DFT results

HSE06 gives O_i in a-In-Ga-O (In:Ga = 1:1) (at a site where it rests at charge 0 as a peroxide ion, with O bonded to Ga at 1.93 Å, and O bonded to Ga at 1.87 Å, Ga at 1.91 Å) (remark: a learned potential made the glass; not checked against measurements, and a related check on crystals missed; a single hole may be bound too weakly; one site in one model) a (0/-) charge transition level below the CBM of 0.82 eV, a (-/2-) charge transition level below the CBM of 1.16 eV, a (0/-) charge transition level above the VBM of 1.82 eV and a (-/2-) charge transition level above the VBM of 1.48 eV.
HSE06 gives F_O in amorphous In-Ga-Zn-O (In:Ga:Zn = 1:3:6) (O site whose first coordination shell was Ga, Ga, Zn and In at 1.87, 1.92, 2.02 and 2.42 Å, respectively) (remark: a learned potential made the glass; not checked against measurements; one site in one model; may include the glass's own relaxation; the ion has left its site, so it's more like an interstitial near a neutral vacancy) a (+/-) charge transition level below the CBM of -0.42 eV.